At the rev-vdW-DF2 level, tetragonal WRh8 [I4/mmm] (remark: doubtful: it includes the strain energy of another functional's geometry) shows a formation energy of -0.13 eV/atom.
At the WC level, a selenium-on-boron substitution in hexagonal Pt3B [P6322] (substituted fraction x = 1/6) shows a N(E) within ~0.4 eV of EF of 0.520 states/eV per atom.
At the DFT-HSE06 level, Al substituting for In in CuInCl4 [I-4] (12.5% Al) shows a calculated maximum gap around the Fermi energy of 3.023 eV and a calculated energy gap between occupied and unoccupied states of 3.023 eV.
At the DFT-r2SCAN level, the (001) surface of CrCo2 [Cmcm] (7.8 Å film) (remark: doubtful) shows a surface formation energy of 2.35 J/m^2.
According to DFT-PBEsol, the (001) monoclinic Pt3Cu4 surface [C2/m] (12.2 Å thick layer) has an electron work function of 4.94 eV.
According to HISS, the (110) monoclinic In2GaSb3 surface [C2/m] (8.6 Å thick layer) has a calculated energy band gap of 0.00 eV.
According to HSE12s, tetragonal HfPd5In4 [P4/mmm] has a calculated energy band gap of 0.00 eV.
At the DFT-r2SCAN level, V6NiPt3 [Amm2] shows an average distance from Pt to its 12 nearest neighbors of 2.675 Å.
According to DFT-HSE06, tetragonal HfTiMo2W2O18 [I4mm] (remark: doubtful: the cell and its end members may not have kept one structure) has an E_mix (ref. TiMoWO9 and HfMoWO9, both P4mm) of -40.14 meV/atom.
At the DFT-HSE06 level, a magnesium-on-germanium substitution in rhombohedral GeSb2Te4 (GST124) [R3m] (Mg doping level: 14.3%) shows a calculated maximum gap around the Fermi energy of 0.528 eV and a calculated energy gap between occupied and unoccupied states of 0.528 eV.
At the DFT-r2SCAN level, a silver-on-platinum substitution in tetragonal PtPd4InGe [P4/mmm] (substituted fraction x = 1/4) shows a unit cell dimension a of 4.029 Å, a c-axis length of 7.001 Å, an average nearest-neighbor distance at the 12-coordinate dopant site of 2.864 Å and a per-atom volume change ΔV/V0 of 0.422 %.
At the DFT-r2SCAN level, a neutral interstitial lithium atom in trigonal Ge11Si [P31m] (72-site supercell) shows a maximum host-atom displacement Δr_max of 0.064 Å.
According to HISS, an oxygen-on-fluorine substitution (site 1 of 3) in monoclinic CaPdF5 [C2/c] (O doping level: 5%) has a calculated maximum gap around the Fermi energy of 3.258 eV and a calculated energy gap between occupied and unoccupied states of 3.258 eV.
At the DFT (LDA) level, a neutral Br vacancy (next to 3 V) in V2MnBr6 [C2/m] (27-atom cell, from the pure elements) (remark: not the ground state; doubtful: it includes the strain energy of another functional's geometry) shows an E_f of 4.28 eV.
At the DFT-PBEsol level, the (110) monoclinic Rb2MnCu2Te4 surface [C2/m] (7.6 Å thick layer) (remark: doubtful) shows an electron work function of 4.19 eV.
According to DFT (LDA), rhombohedral RbNbCl6 [R-3] (remark: doubtful: it includes the strain energy of another functional's geometry) has a formation energy of -1.61 eV/atom.